CsRbC2N2 (Pm, no. 6), 1 + 1 superlattice by DD-PBE0 -> strong-absorption edge at α = 10 × 10⁴ cm⁻¹ 9.692 eV, R(589 nm) 4.003 %, index of refraction at 589 nm 1.500, 589 nm extinction coefficient 0.000, index of refraction at 193 nm 1.595, 193 nm extinction coefficient 0.000